First-principles data

* BiMnO4 (I41/a): DFT-HSE06 sizes of the largest moments within atomic spheres (Mn) 1.60 μB
* cubic PuBa₂NaO₆ (Fm-3m, #225): r²SCAN+U largest spin moment within a sphere 1.22 μB